tetragonal ZnCd₃Se₄ [I4̄2m], -2.4% uniaxial deformation along [110]; PBE+D3(BJ); strain energy 1.331 meV/atom; uniaxial stress (tension positive) -0.780 GPa
orthorhombic AuAg₂CuIn₁₂ [Pmm2], biaxial ε_∥ = +1.6%, (100) plane; DFT-PBEsol (remark: doubtful); strain energy 2.298 meV/atom
Al5P4As [Imm2], -3% uniaxial strain along [100]; GFN1-xTB (tight binding); strain energy 6.333 meV/atom; uniaxial stress (tension positive) -3.225 GPa
defect chalcopyrite mercury thiogallate, (001)-plane biaxial strain: +1.5%, cell clamped out of plane; DFT-PBEsol; strain energy 2.263 meV/atom; average in-plane stress (tensile positive) 1.224 GPa
trigonal SnSiGe₂ [P3m1], -1.5% uniaxial deformation along [11̄00]; MACE-MPA-0 (machine-learned potential); strain energy 1.298 meV/atom; uniaxial stress (tension positive) -1.101 GPa
monoclinic Bi₃SbTe₆ [Pm], biaxial ε_∥ = +3%, (001) plane; MACE-MPA-0+D3(BJ) (machine-learned potential); strain energy 9.234 meV/atom; average in-plane stress (tensile positive) 1.412 GPa
ε-tantalum nitride [P6̄2m], (101̄0)-plane biaxial strain: +1.5%, cell clamped out of plane; DFT (r2SCAN) (remark: doubtful); strain energy 11.94 meV/atom
cubic Sr₂TiFeO₆ [Fm3̄m], +3% uniaxial deformation along [110]; PET-OMat-S (machine-learned potential); strain energy 6.705 meV/atom; uniaxial stress (tension positive) 5.997 GPa
LiBiO3 [R-3c], +1% biaxial strain in the (0001) plane; MACE-MPA-0 (machine-learned potential); strain energy 1.457 meV/atom; average in-plane stress (tensile positive) 1.850 GPa
monoclinic Cu₃In₂AlO₆ [C2/m], +4.5% axial strain along [001] at fixed cross-section; PET-MAD-S 1.6 (machine-learned potential); strain energy 20.62 meV/atom; uniaxial stress (tension positive) 11.53 GPa
Al6P5N [P31m], +1.2% biaxial strain in the (0001) plane; PET-OMAD-S (machine-learned potential); strain energy 3.319 meV/atom; average in-plane stress (tensile positive) 2.369 GPa
RhPtCu6 [P-6m2], -2% biaxial strain in the (10-10) plane; SevenNet-l3i5 (machine-learned potential); strain energy 6.417 meV/atom; average in-plane stress (tensile positive) -4.077 GPa